Calculated properties

Within PBEsol, La₃ZnN(112̄0) (R3̄c) (10.6-Å-thick slab) is found to have a theoretical band gap of 0.00 eV. Within LDA, CoCl3 (P-31m) is found to have a theoretical band gap of 0.77 eV. ordered Zr₀.₅Ti₀.₅As (P6₃mc) was studied in r2SCAN, where its theoretical band gap equals 0.00 eV. Pb₃GeSe₄ (C2/m) was studied in PBE0-1/3, where its theoretical band gap equals 1.30 eV. Ba₃Sr₂Pd(100) (Immm) (8.7-Å-thick slab) was studied in r2SCAN+SOC, where its theoretical band gap equals 0.00 eV. MgPb₂S₂Se (P3̄m1) was studied in HISS, where its theoretical band gap equals 0.95 eV. SrO₂ (C2/c) was studied in r2SCAN+rVV10, where its theoretical band gap equals 3.61 eV. Within r2SCAN, the (010) surface of NaAuSe2 (P21/c) (8.4 Å film) is found to have a theoretical band gap of 0.41 eV. Within LDA, LiAl₅S₄Se₄ (P4̄2m) is found to have a theoretical band gap of 2.26 eV. Within HSE06, Ca₃La₂(112̄0) (R3̄m) (3.7-Å-thick slab) is found to have a theoretical band gap of 0.00 eV. Within HSE06, Au₅Ag₄In₂(100) (Pbam) (10.5-Å-thick slab) is found to have a theoretical band gap of 0.00 eV. A (110) slab of NbMnCoGa (approximately 10 Å thick) was studied in optB86b-vdW, where its theoretical band gap equals 0.00 eV. Within rSCAN, face-centered cubic Al(001) (6.0-Å-thick slab) is found to have a theoretical band gap of 0.00 eV. In the lab, bulk Al (Fm-3m) shows a band gap of 0 eV (a metal, no gap). Within HSE06, Hf₂CrRh (P4/mmm) is found to have a theoretical band gap of 0.00 eV. Within HSE06, RbLiWO₄(100) (I4̄) (5.8-Å-thick slab) is found to have a theoretical band gap of 6.19 eV. RbAuSeS₂(100) (C2/c) (9.1-Å-thick slab) was studied in HSE06 (remark: doubtful: the cells may differ in a second way, such as a distortion that only some of them made, so their differences needn't come from the stated change), where its theoretical band gap equals 2.54 eV.